TaTiCN (space group R-3m, No. 166) | DFT-PBEsol | resistivity ρ at 300 K: 19.9 μΩ-cm